DFT results

We ran LDA on (In, Y)-codoped w-AlN with In on 8.33% and Y on 8.33% of cation sites (zero external stress, random alloy modelled by one Al40In4Y4N48 SQS, no domain walls) (remark: not checked against measurements) and found that its piezoelectric tensor element e33 is 1.67 C/m², its piezoelectric tensor element e31 is -0.68 C/m², its piezoelectric tensor element e15 is -0.41 C/m² and its thin-film piezoelectric stress constant e31,f (clamped) is -1.30 C/m².

When Pca2₁ Hf0.5Zr0.5O2 with 6.25% Mn on cation sites, compensated by vacancies on 3.12% of O sites (at zero stress, single quasirandom Hf15Zr15Mn2O62 supercell without domain walls, tensor axes: 1 long axis, 3 along P (P = 0 in fluorite)) is calculated with HSE06 (remark: not checked against measurements), the piezoelectric tensor element e33 is -0.99 C/m², the piezoelectric tensor element e31 is -1.52 C/m², the piezoelectric tensor element e32 is -1.45 C/m², the piezoelectric tensor element e15 is -0.24 C/m² and the piezoelectric tensor element e24 is 0.50 C/m².

We ran LDA on boron-doped wurtzite GaN (16.7% of cation sites) ((0001) film, +1% epitaxial strain, one Ga40B8N48 SQS supercell, single-domain state) (remark: not checked against measurements; linear only in small strains; functionals disagree widely) and found that its piezoelectric tensor element e33 is 0.50 C/m².

When wurtzite AlN with Sc on 41.7% of the cation sites, with the dopants filling whole columns along c (stress-free, Al28Sc20N48 cell, single domain) is calculated with PBEsol, the piezoelectric tensor element e33 is 3.19 C/m², the piezoelectric tensor element e31 is -0.84 C/m², the piezoelectric tensor element e15 is -0.22 C/m² and the thin-film piezoelectric stress constant e31,f (clamped) is -3.62 C/m².

We ran LDA on cadmium-doped wurtzite ZnO (25% of cation sites) ((0001) film, -1% epitaxial strain, one Zn36Cd12O48 SQS supercell, single-domain state) (remark: not checked against measurements; the gap is narrow, which makes responses unsure) and found that its piezoelectric tensor element e33 is 1.31 C/m², its piezoelectric tensor element e31 is -0.78 C/m², its piezoelectric tensor element e15 is -0.60 C/m² and its thin-film piezoelectric stress constant e31,f (clamped) is -1.51 C/m².

When yttrium-doped wurtzite AlN (4.17% of cation sites) (zero external stress, random alloy modelled by one Al46Y2N48 SQS, no domain walls) is calculated with LDA (remark: not checked against measurements), the piezoelectric tensor element e33 is 1.74 C/m², the piezoelectric tensor element e31 is -0.69 C/m², the piezoelectric tensor element e15 is -0.39 C/m² and the thin-film piezoelectric stress constant e31,f (clamped) is -1.29 C/m².

When gallium-doped wurtzite Al0.83Sc0.17N (50% of cation sites) (zero external stress, random alloy modelled by one Ga24Al16Sc8N48 SQS, no domain walls) is calculated with HSE06 (remark: not checked against measurements), the piezoelectric tensor element e33 is 1.41 C/m², the piezoelectric tensor element e31 is -0.55 C/m², the piezoelectric tensor element e15 is -0.29 C/m² and the thin-film piezoelectric stress constant e31,f (clamped) is -1.08 C/m².

We ran PBEsol on Pca2₁ Hf0.5Zr0.5O2 with 6.25% Ca on cation sites, compensated by vacancies on 3.12% of O sites ((001)-oriented film, ε = -2% (biaxial), one Hf15Zr15Ca2O62 special quasirandom structure, monodomain, x1 along the long cell axis, x3 along P referenced to fluorite) (remark: not checked against measurements) and found that its piezoelectric tensor element e33 is -0.57 C/m², its piezoelectric tensor element e31 is 0.02 C/m², its piezoelectric tensor element e32 is -1.65 C/m², its piezoelectric tensor element e15 is 0.09 C/m² and its piezoelectric tensor element e24 is 0.76 C/m².

We ran PBEsol on wurtzite Al0.83Sc0.17N doped with O (12.5% of anion sites), charge-compensated by cation vacancies (4.17% of cation sites) (zero external stress, random alloy modelled by one Al38Sc8N42O6 SQS, no domain walls) (remark: not checked against measurements) and found that its piezoelectric tensor element e33 is 2.38 C/m², its piezoelectric tensor element e31 is -0.85 C/m², its piezoelectric tensor element e15 is -0.29 C/m² and its thin-film piezoelectric stress constant e31,f (clamped) is -2.12 C/m².

When Pca2₁ Hf0.5Zr0.5O2 with 12.5% La on cation sites, compensated by vacancies on 3.12% of O sites ((001)-oriented film, ε = +2% (biaxial), one Hf14Zr14La4O62 special quasirandom structure, monodomain, x1 along the long cell axis, x3 along P referenced to fluorite) is calculated with r2SCAN+rVV10 (remark: not checked against measurements; the polar phase is strongly distorted), the piezoelectric tensor element e33 is -1.22 C/m², the piezoelectric tensor element e31 is -1.89 C/m², the piezoelectric tensor element e32 is -1.70 C/m², the piezoelectric tensor element e15 is -0.21 C/m² and the piezoelectric tensor element e24 is 0.47 C/m².

We ran HSE06 on polar orthorhombic (Pca21) Hf0.5Zr0.5O2 with La on 12.5% of the cation sites and W on 6.25% of the cation sites (stress-free, one quasi-random Hf13Zr13La4W2O64 cell, single domain, axis 1 the long one and 3 along the polarization as counted from fluorite) (remark: not checked against measurements) and found that its piezoelectric tensor element e33 is -1.83 C/m², its piezoelectric tensor element e31 is -3.18 C/m², its piezoelectric tensor element e32 is -1.43 C/m², its piezoelectric tensor element e15 is -0.35 C/m² and its piezoelectric tensor element e24 is 0.36 C/m².

When scandium-doped wurtzite AlN (33.3% of cation sites) ((0001) film, -2% epitaxial strain, one Al32Sc16N48 SQS supercell, single-domain state) is calculated with LDA (remark: not checked against measurements), the piezoelectric tensor element e33 is 2.04 C/m², the piezoelectric tensor element e31 is -0.82 C/m², the piezoelectric tensor element e15 is -0.41 C/m² and the thin-film piezoelectric stress constant e31,f (clamped) is -2.02 C/m².

When polar orthorhombic (Pca21) HfO2 with Ce on 6.25% of the cation sites ((001)-oriented film, ε = +1% (biaxial), one Hf30Ce2O64 special quasirandom structure, monodomain, x1 along the long cell axis, x3 along P referenced to fluorite) is calculated with r2SCAN (remark: not checked against measurements), the piezoelectric tensor element e33 is -1.69 C/m², the piezoelectric tensor element e31 is -2.49 C/m², the piezoelectric tensor element e32 is -1.63 C/m², the piezoelectric tensor element e15 is -0.43 C/m² and the piezoelectric tensor element e24 is 0.53 C/m².

When wurtzite AlN with B on 16.7% of the cation sites, with the dopants filling whole columns along c (stress-free, Al40B8N48 cell, single domain) is calculated with HSE06 (remark: not checked against measurements), the piezoelectric tensor element e33 is 1.52 C/m², the piezoelectric tensor element e31 is -0.56 C/m², the piezoelectric tensor element e15 is -0.22 C/m² and the thin-film piezoelectric stress constant e31,f (clamped) is -1.04 C/m².

When polar orthorhombic (Pca2_1) Hf0.5Zr0.5O2, Y on 3.12% of cation sites, Gd on 3.12% of cation sites, compensating O vacancies on 1.56% of O sites (at zero stress, single quasirandom Hf15Zr15YGdO63 supercell without domain walls, tensor axes: 1 long axis, 3 along P (P = 0 in fluorite)) is calculated with PBEsol (remark: not checked against measurements), the piezoelectric tensor element e33 is -1.38 C/m², the piezoelectric tensor element e31 is -1.26 C/m², the piezoelectric tensor element e32 is -1.53 C/m², the piezoelectric tensor element e15 is -0.19 C/m² and the piezoelectric tensor element e24 is 0.68 C/m².

When Hf0.5Zr0.5O2, polar orthorhombic Pca21 structure, O sublattice 1.56% vacant with no charge compensation (at zero stress, single quasirandom Hf16Zr16O63 supercell without domain walls, tensor axes: 1 long axis, 3 along P (P = 0 in fluorite)) is calculated with HSE06 (remark: not checked against measurements), the piezoelectric tensor element e33 is -1.48 C/m², the piezoelectric tensor element e31 is -1.81 C/m², the piezoelectric tensor element e32 is -1.56 C/m², the piezoelectric tensor element e15 is -0.29 C/m² and the piezoelectric tensor element e24 is 0.59 C/m².

We ran HSE06 on ZnO (wurtzite), Ga content 4.17% of cation sites, compensating cation vacancies 2.08% of cation sites (zero external stress, random alloy modelled by one Zn45Ga2O48 SQS, no domain walls) (remark: not checked against measurements) and found that its piezoelectric tensor element e33 is 1.15 C/m², its piezoelectric tensor element e31 is -0.65 C/m², its piezoelectric tensor element e15 is -0.42 C/m² and its thin-film piezoelectric stress constant e31,f (clamped) is -1.20 C/m².

We ran LDA on beryllium-doped wurtzite ZnO (8.33% of cation sites) (zero external stress, random alloy modelled by one Zn44Be4O48 SQS, no domain walls) (remark: not checked against measurements) and found that its piezoelectric tensor element e33 is 1.27 C/m², its piezoelectric tensor element e31 is -0.67 C/m², its piezoelectric tensor element e15 is -0.52 C/m² and its thin-film piezoelectric stress constant e31,f (clamped) is -1.30 C/m².

We ran PBEsol on polar orthorhombic (Pca21) Hf0.5Zr0.5O2 with Ce on 12.5% of the cation sites ((001)-oriented film, ε = +2% (biaxial), one Hf14Zr14Ce4O64 special quasirandom structure, monodomain, x1 along the long cell axis, x3 along P referenced to fluorite) (remark: not checked against measurements) and found that its piezoelectric tensor element e33 is -2.22 C/m², its piezoelectric tensor element e31 is -2.77 C/m², its piezoelectric tensor element e32 is -1.85 C/m², its piezoelectric tensor element e15 is -0.48 C/m² and its piezoelectric tensor element e24 is 0.52 C/m².

When Zn0.67Mg0.33O (wurtzite), Al content 4.17% of cation sites, compensating cation vacancies 2.08% of cation sites (zero external stress, random alloy modelled by one Zn29Mg16Al2O48 SQS, no domain walls) is calculated with r2SCAN (remark: not checked against measurements), the piezoelectric tensor element e33 is 1.42 C/m², the piezoelectric tensor element e31 is -0.63 C/m², the piezoelectric tensor element e15 is -0.44 C/m² and the thin-film piezoelectric stress constant e31,f (clamped) is -1.39 C/m².

We ran HSE06 on Pca2₁ Hf0.5Zr0.5O2 with 9.38% Mg on cation sites, compensated by vacancies on 4.69% of O sites (at zero stress, single quasirandom Zr15Hf14Mg3O61 supercell without domain walls, tensor axes: 1 long axis, 3 along P (P = 0 in fluorite)) (remark: not checked against measurements) and found that its piezoelectric tensor element e33 is -0.56 C/m², its piezoelectric tensor element e31 is 0.08 C/m², its piezoelectric tensor element e32 is -0.79 C/m², its piezoelectric tensor element e15 is 0.20 C/m² and its piezoelectric tensor element e24 is 0.89 C/m².

We ran r2SCAN+rVV10 on polar orthorhombic (Pca21) Hf0.5Zr0.5O2 ((101) film at +2% biaxial strain, one quasi-random Hf16Zr16O64 cell, single domain, axis 1 the long one and 3 along the polarization as counted from fluorite) (remark: not checked against measurements) and found that its piezoelectric tensor element e33 is -1.57 C/m², its piezoelectric tensor element e31 is -2.36 C/m², its piezoelectric tensor element e32 is -1.69 C/m², its piezoelectric tensor element e15 is -0.32 C/m² and its piezoelectric tensor element e24 is 0.73 C/m².

We ran PBEsol on Pca2₁ HfO2 with 6.25% Y on cation sites, compensated by vacancies on 1.56% of O sites ((111)-oriented film, ε = -3% (biaxial), one Hf30Y2O63 special quasirandom structure, monodomain, x1 along the long cell axis, x3 along P referenced to fluorite) (remark: not checked against measurements) and found that its piezoelectric tensor element e33 is -1.89 C/m², its piezoelectric tensor element e31 is -0.73 C/m², its piezoelectric tensor element e32 is -1.55 C/m², its piezoelectric tensor element e15 is -0.03 C/m² and its piezoelectric tensor element e24 is 0.82 C/m².

When anion-doped polar o-Hf0.5Zr0.5O2 with 3.12% of the anion sites occupied by N and 1.56% of the O sites vacant as charge compensation (at zero stress, single quasirandom Hf16Zr16O61N2 supercell without domain walls, tensor axes: 1 long axis, 3 along P (P = 0 in fluorite)) is calculated with HSE06 (remark: not checked against measurements), the piezoelectric tensor element e33 is -1.00 C/m², the piezoelectric tensor element e31 is -1.58 C/m², the piezoelectric tensor element e32 is -1.38 C/m², the piezoelectric tensor element e15 is -0.24 C/m² and the piezoelectric tensor element e24 is 0.57 C/m².

We ran r2SCAN+rVV10 on (Ca, Zr)-codoped w-AlN with Ca on 4.17% and Zr on 4.17% of cation sites (zero external stress, random alloy modelled by one Al44Ca2Zr2N48 SQS, no domain walls) (remark: not checked against measurements) and found that its piezoelectric tensor element e33 is 1.73 C/m², its piezoelectric tensor element e31 is -0.63 C/m², its piezoelectric tensor element e15 is -0.33 C/m² and its thin-film piezoelectric stress constant e31,f (clamped) is -1.24 C/m².

We ran LDA on Pca2₁ ZrO2 with 9.38% Mn on cation sites, compensated by vacancies on 4.69% of O sites (at zero stress, single quasirandom Zr29Mn3O61 supercell without domain walls, tensor axes: 1 long axis, 3 along P (P = 0 in fluorite)) (remark: not checked against measurements; a more distorted form of the stress-free polar phase is lower) and found that its piezoelectric tensor element e33 is -0.61 C/m², its piezoelectric tensor element e31 is 0.82 C/m², its piezoelectric tensor element e32 is -0.94 C/m², its piezoelectric tensor element e15 is 0.33 C/m² and its piezoelectric tensor element e24 is 0.99 C/m².

We ran LDA on wurtzite AlN with Be on 4.17% of the cation sites and Sn on 4.17% of the cation sites (stress-free, one quasi-random Al44Be2Sn2N48 cell, single domain) (remark: not checked against measurements) and found that its piezoelectric tensor element e33 is 1.63 C/m², its piezoelectric tensor element e31 is -0.65 C/m², its piezoelectric tensor element e15 is -0.36 C/m² and its thin-film piezoelectric stress constant e31,f (clamped) is -1.15 C/m².

We ran PBEsol on (Ca, Ta)-codoped w-AlN with Ca on 33.3% and Ta on 16.7% of cation sites (zero external stress, random alloy modelled by one Al24Ca16Ta8N48 SQS, no domain walls) (remark: not checked against measurements; functionals disagree widely) and found that its piezoelectric tensor element e33 is 2.27 C/m².

When scandium-doped wurtzite AlN (50% of cation sites) ((0001) film, -3% epitaxial strain, one Al24Sc24N48 SQS supercell, single-domain state) is calculated with r2SCAN+rVV10 (remark: not checked against measurements), the piezoelectric tensor element e33 is 2.39 C/m², the piezoelectric tensor element e31 is -0.79 C/m², the piezoelectric tensor element e15 is -0.31 C/m² and the thin-film piezoelectric stress constant e31,f (clamped) is -2.58 C/m².

When (Zn, Zr)-codoped w-AlN with Zn on 16.7% and Zr on 16.7% of cation sites ((0001) film, -3% epitaxial strain, one Al32Zn8Zr8N48 SQS supercell, single-domain state) is calculated with LDA (remark: not checked against measurements), the piezoelectric tensor element e33 is 1.55 C/m², the piezoelectric tensor element e31 is -0.85 C/m², the piezoelectric tensor element e15 is -0.65 C/m² and the thin-film piezoelectric stress constant e31,f (clamped) is -1.48 C/m².

When AlN (wurtzite), Zr content 6.25% of cation sites, compensating cation vacancies 2.08% of cation sites ((0001) film, -3% epitaxial strain, one Al44Zr3N48 SQS supercell, single-domain state) is calculated with LDA (remark: not checked against measurements), the piezoelectric tensor element e33 is 2.21 C/m², the piezoelectric tensor element e31 is -0.96 C/m², the piezoelectric tensor element e15 is -0.57 C/m² and the thin-film piezoelectric stress constant e31,f (clamped) is -1.79 C/m².

When Pca2₁ Hf0.5Zr0.5O2 with 3.12% Sr on cation sites, compensated by vacancies on 1.56% of O sites (at zero stress, single quasirandom Zr16Hf15SrO63 supercell without domain walls, tensor axes: 1 long axis, 3 along P (P = 0 in fluorite)) is calculated with HSE06 (remark: not checked against measurements), the piezoelectric tensor element e33 is -1.27 C/m², the piezoelectric tensor element e31 is -1.76 C/m², the piezoelectric tensor element e32 is -1.63 C/m², the piezoelectric tensor element e15 is -0.32 C/m² and the piezoelectric tensor element e24 is 0.51 C/m².